Simulation summary

We ran HSE06 on a (100)-oriented tetragonal Ag4Al5 surface (I4/mmm) (thickness t = 17.1 Å) (remark: doubtful: it includes the strain energy of another functional's geometry) and found that its surface energy is 0.8 J/m2. We ran HSE06 on the (010) surface of Ag2AsS3 (Imm2) (11.4 Å film) (remark: doubtful: it includes the strain energy of another functional's geometry) and found that its surface energy is 0.2 J/m2.